DFT results

According to DFT (PBEsol), Ba1 Mg3 Te4 (P6₃/mmc) has an elastic stiffness c13 of 27.63 GPa, an elastic stiffness c33 of 84.52 GPa, an elastic stiffness c44 of 27.43 GPa, a Poisson's ratio from the Hill-averaged bulk and shear moduli of 0.262, an aggregate compressional wave velocity V_P of 3.869 km/s and a transverse acoustic velocity v_T in polycrystalline form of 2.197 km/s.